Calculated properties

tetragonal Sc2CoNi intermetallic in P4/mmm, tetragonal by r2SCAN → absorptive part of the interband relative permittivity at 0.5 eV 11, absorptive part of the interband relative permittivity at 0.75 eV 11, absorptive part of the interband relative permittivity at 1 eV 13, absorptive part of the interband relative permittivity at 1.25 eV 17, absorptive part of the interband relative permittivity at 1.5 eV 16, absorptive part of the interband relative permittivity at 2 eV 12
CrB-type YGe by r2SCAN → absorptive part of the interband relative permittivity at 3 eV 15, absorptive part of the interband relative permittivity at 5 eV 9.8
Mg2NbRh2 in Cmmm by r2SCAN → absorptive part of the interband relative permittivity at 0.5 eV 34, absorptive part of the interband relative permittivity at 0.75 eV 33, absorptive part of the interband relative permittivity at 1 eV 35, absorptive part of the interband relative permittivity at 1.25 eV 35, absorptive part of the interband relative permittivity at 1.5 eV 32, absorptive part of the interband relative permittivity at 2 eV 24
CaLaRhCu in Amm2 by r2SCAN → absorptive part of the interband relative permittivity at 0.5 eV 42, absorptive part of the interband relative permittivity at 0.75 eV 21, absorptive part of the interband relative permittivity at 1 eV 32, absorptive part of the interband relative permittivity at 1.25 eV 31, absorptive part of the interband relative permittivity at 1.5 eV 21, absorptive part of the interband relative permittivity at 2 eV 17
orthorhombic calcium lanthanum selenide CaLa2Se3 in Immm, orthorhombic by r2SCAN+rVV10 → absorptive part of the interband relative permittivity at 3 eV 1.0, absorptive part of the interband relative permittivity at 5 eV 7.5
rhombohedral CaSc2Pd4Zn intermetallic in R-3m, rhombohedral by r2SCAN → absorptive part of the interband relative permittivity at 3 eV 8.0, absorptive part of the interband relative permittivity at 5 eV 8.4
monoclinic Pt8Ge2B in C2/m, monoclinic by r2SCAN → absorptive part of the interband relative permittivity at 3 eV 15, absorptive part of the interband relative permittivity at 5 eV 8.8
monoclinic Sc3Ni4Ga2 intermetallic in C2/m, monoclinic by r2SCAN → absorptive part of the interband relative permittivity at 3 eV 13, absorptive part of the interband relative permittivity at 5 eV 7.1
tetragonal Sc4CuZn intermetallic in P4/mmm, tetragonal by r2SCAN → absorptive part of the interband relative permittivity at 3 eV 8.9, absorptive part of the interband relative permittivity at 5 eV 5.4
hexagonal hafnium copper phosphide Hf6CuP2 in P-62m, hexagonal by r2SCAN → absorptive part of the interband relative permittivity at 3 eV 14, absorptive part of the interband relative permittivity at 5 eV 13
Sr2C2At in C2/c by r2SCAN+rVV10 → absorptive part of the interband relative permittivity at 0.5 eV 2.3, absorptive part of the interband relative permittivity at 0.75 eV 8.0, absorptive part of the interband relative permittivity at 1 eV 3.8, absorptive part of the interband relative permittivity at 1.25 eV 2.6, absorptive part of the interband relative permittivity at 1.5 eV 2.0, absorptive part of the interband relative permittivity at 2 eV 2.7
orthorhombic BaCa2Ir intermetallic in Cmcm, orthorhombic by r2SCAN+rVV10 → absorptive part of the interband relative permittivity at 3 eV 8.9, absorptive part of the interband relative permittivity at 5 eV 3.6